Simulation summary

L11 CoPt (space group R-3m, No. 166), (11-20) surface, 8.0 Å film; PBEsol; N(E) within ~0.2 eV of E_F 1.288 states/eV per atom; spin polarisation near the Fermi level -66.45 %; largest atomic spin magnetic moment 2.012 Bohr magnetons
scandium monogermanide (ScGe) (space group Cmcm, No. 63), (010) surface, 10.0 Å film; LDA; N(E) within ~0.2 eV of E_F 0.558 states/eV per atom
lithium (Li), (110) thin film, about 7 Å thick; r²SCAN; N(E) within ~0.2 eV of E_F 0.476 states/eV per atom
Hf2ZrSe3Te3 (space group Cm); LDA; N(E) within ~0.2 eV of E_F 0.239 states/eV per atom
Hf2Zr4C3N3 (space group C2/m, No. 12), (100) surface, 9.8 Å film; PBE; N(E) within ~0.2 eV of E_F 0.427 states/eV per atom
HfZrS3Te (space group Cm, No. 8); PBE (remark: doubtful); N(E) within ~0.2 eV of E_F 0.105 states/eV per atom
lanthanum gold tin arsenide (La2Au2SnAs) (space group P-6m2, No. 187), (11-20) surface, 4.7 Å film; PBEsol (remark: doubtful); N(E) within ~0.2 eV of E_F 0.475 states/eV per atom
ε-TiH2 (space group I4/mmm), (101) surface, 12.7 Å film; LDA (VWN); N(E) within ~0.2 eV of E_F 0.572 states/eV per atom
Nb (space group Im-3m), (110) surface, 9.2 Å film; PBEsol; N(E) within ~0.2 eV of E_F 1.265 states/eV per atom
intermetallic PtNiAl2 (space group Pmn2_1, No. 31); SCAN; N(E) within ~0.2 eV of E_F 0.335 states/eV per atom
intermetallic CoPdNi, (11-20) thin film, about 8 Å thick, with Pt for the outermost Pd; r²SCAN; N(E) within ~0.2 eV of E_F 0.872 states/eV per atom; spin polarisation near the Fermi level -69.31 %; largest atomic spin magnetic moment 2.168 Bohr magnetons
antimony (Sb), (0001) thin film, about 11 Å thick; PBE+D3(BJ) (remark: doubtful); N(E) within ~0.2 eV of E_F 0.065 states/eV per atom
calcium aluminum silicide (CaAlSi), (11-20) thin film, about 10 Å thick (on the ordered crystal's own axes), with Mg for the outermost Ca; PBE; N(E) within ~0.2 eV of E_F 0.481 states/eV per atom
intermetallic CoPtNi (space group P3m1, No. 156), (11-20) surface, 5.2 Å film; PBEsol; N(E) within ~0.2 eV of E_F 1.248 states/eV per atom; spin polarisation near the Fermi level -69.16 %; largest atomic spin magnetic moment 2.049 Bohr magnetons
intermetallic W2Ag (space group Fmmm, No. 69), (010) surface, 4.4 Å film; PBE; N(E) within ~0.2 eV of E_F 0.736 states/eV per atom
intermetallic AgIn (space group P3m1, No. 156), (11-20) surface, 9.4 Å film; rSCAN (remark: doubtful); N(E) within ~0.2 eV of E_F 0.288 states/eV per atom